Computed values

| Crystal | Symmetry | Case | Method | Remark | Result |
|---|---|---|---|---|---|
| ZrN | Fm-3m | freestanding NW (wire axis ∥ [100], D = 0.63 nm), 12 atoms per repeat, as Zr6N6, 300 K, current along the wire | PBEsol + non-self-consistent spin-orbit coupling on rescaled r2SCAN geometries | not checked against measurements | ballistic quantum conductance at ΔE<sub>F</sub> = -0.2 eV 3.11 G₀; ballistic quantum conductance at ΔE<sub>F</sub> = -0.1 eV 3.81 G₀; ballistic quantum conductance at ΔE<sub>F</sub> = +0.1 eV 4.06 G₀; ballistic quantum conductance at ΔE<sub>F</sub> = +0.2 eV 4.79 G₀ |
| Br adatom on Al/Sc-terminated Al<sub>3</sub>Sc(111) at an initial N coverage of 12.1 nm⁻² | - | 1.16 nm² cell | rev-vdW-DF2 | the surface itself rearranges; the layer rearranges into a lower form than its reference; an adsorbed state may be short-lived; the layer has a lower arrangement that the search missed; may include a further rebuilding of the surface | smallest bond length between Br of the adsorbate and Al of the surface 2.53 angstrom |
| hydroxyl-covered wurtzite-type ZnO(0001) bearing 5.6 bridge-bonded OH groups per square nanometer | - | surface O atom (bonded to 4 Zn; 1.7 Å below the surface's top heavy atom; one of 6 alike) | r2SCAN ΔSCF on r2SCAN+rVV10 geometries | the slab has an unscreened polarization field; the slab's own field lowers the top's lines by roughly 0.2 eV against the substrate's | O 1s binding energy shift relative to the substrate peak 0.01 eV; O 1s initial-state shift vs. the substrate line 0.08 eV |
| a-In-Ga-O (cation ratio In:Ga = 2:1) | - | O atom (bonded to 2 In and 1 Ga; 1.58 Å from the defect) at interstitial H (charge +1; as a hydroxyl; nearest metals In at 2.4 Å, In at 2.6 Å, In at 2.7 Å, In at 2.7 Å and Ga at 2.9 Å) | r2SCAN | such values missed their lab check; a learned potential made the glass | ¹⁷O quadrupole coupling C_Q (eQV_zz/h) -2.76 MHz; quadrupole asymmetry parameter η 0.47 |